First-principles data

Tl₃AsS₃ (space group R3m), -1% biaxial strain in the (11-20) plane by GW (G₀W₀@PBE) → computed band gap 1.21 eV
InAlN2 (space group P3m1), at 5 GPa by DFT (PBEsol) → volume 12.5 Å³/atom